Calculated properties

formula; symmetry; case; functional; result
KInTe2; #140; -; r²SCAN+rVV10; "shear modulus 14 GPa; Young's modulus 34 GPa"
Ta3Fe2Ru2; #139; (001) face, slab: large; DFT (r2SCAN); adsorption energy of H by r2SCAN -0.59 eV